DFT results

At the HISS level, an As vacancy near the interface of Al2O3 on As-terminated GaAs(001) (0.7 Å into the GaAs from interface 1, the upper As-terminated (001) face of GaAs against Al2O3, at a site bonded to 2 Al + 2 Ga) (remark: one site in one model; shallow levels aren't counted; includes a wider rearrangement of the stack; the defect moves or rebonds away from this site) shows a most stable defect charge state with the Fermi energy at the valence-band maximum of GaAs of 1 e and a stable charge state at the CBM of GaAs of -1 e.